crystal; space group; theory; remark; energy of mixing from SnHf3O8 and SnTi3O8 in the P3m1 structure [meV/atom]
trigonal Hf2 O8 Sn1 Ti1; P3m1, trigonal; GGA-PBEsol; doubtful: the cell and its end members may not have kept one structure; -0.709
trigonal Hf1 O8 Sn1 Ti2; P3m1, trigonal; GGA-PBE; doubtful: the cell and its end members may not have kept one structure; 0.980